Calculated properties

formula	space group	system	method	remark	surface formation energy [J/m²]
Ta2NbAsP2	Amm2	(010) surface, 10.0 Å film	hybrid DFT (HSE06)	doubtful: it includes the strain energy of another functional's geometry	2.80
VBaN3	Cmcm	(1 0 0) face, 4.2 Å film	MS0	doubtful: it includes the strain energy of another functional's geometry	1.29
AgLuTe2	P-421m	(1 0 0) face, 3.4 Å film	PET-OMAD-S+D3(BJ) (machine-learned potential)	-	0.91
AlNi4Fe	C2/m	(1 0 0) face, 3.8 Å film	PBEsol+SOC	-	2.63
cadmium hexafluorozirconate	Fm-3m	(0 0 1) face, 4.2 Å film	WC	doubtful: it includes the strain energy of another functional's geometry	0.35
Sr3AsSb	Pmmn	(1 0 0) face, 4.7 Å film	DFT (LDA)	doubtful: it includes the strain energy of another functional's geometry	0.81
Mo3Nb2Ta	P4/mmm	(1 0 1) face, 9.1 Å film	DFT (PBEsol)	-	3.29
Pd3Mo	R-3m	(11-20) face, 5.5 Å film	hybrid DFT (HSE06)	doubtful: it includes the strain energy of another functional's geometry	1.68
K2NiF4-type dicalcium silicate	-	(0 0 1) face, 17.4 Å film	DFT (r2SCAN)	-	0.90
Pd8Nb	I4/mmm	(1 0 0) face, 8.2 Å film	DFT (r2SCAN)	-	1.96
Mg3Ir2PtIn3	P-62m	(10-10) surface, 19.7 Å film	DFT (r2SCAN)	-	1.19
CdZn2O3	Cc	(010) surface, 5.0 Å film	BEEF-vdW	doubtful: it includes the strain energy of another functional's geometry	0.92
TiWO4	P21212	(0 1 0) face, 9.9 Å film	HSEsol	doubtful: it includes the strain energy of another functional's geometry	0.47
SnAgSc	P-6m2	(11-20) face, 4.7 Å film	DFT (PBEsol)	-	1.15
C54 titanium digermanide	-	(0 0 1) face, 4.4 Å film	r2SCAN+rVV10	doubtful: it includes the strain energy of another functional's geometry	1.61
Al4NiRh2Ru	P4mm	(1 1 0) face, 6.3 Å film	hybrid DFT (HSE06)	doubtful: it includes the strain energy of another functional's geometry	2.17
SnPb2S2Se	P-3m1	(11-20) face, 8.4 Å film	DFT (r2SCAN)	-	0.20
GdKS2	R-3m	(11-20) face, 6.1 Å film	DFT (PBEsol)	-	0.81
ordered Ga2Se1.5Te1.5	Cm	(0 1 0) face, 6.1 Å film	r2SCAN+rVV10	doubtful: it includes the strain energy of another functional's geometry	0.48
MnRhTe	F-43m	(110) surface, 6.4 Å film	PET-OMat-S (machine-learned potential)	-	0.80
Al2CoFe4	R-3m	(0001) face, 11.5 Å film	DFT (LDA)	doubtful: it includes the strain energy of another functional's geometry	3.37
Cu8Ir	I4/mmm	(1 0 0) face, 7.6 Å film	hybrid DFT (HSE06)	doubtful: it includes the strain energy of another functional's geometry	1.51
PbHgEu	P63mc	(10-10) face, 4.3 Å film	PET-OMat-S (machine-learned potential)	-	0.58
PdPtCa2	Fm-3m	(1 1 0) face, 4.9 Å film	HSEsol	doubtful: it includes the strain energy of another functional's geometry	0.80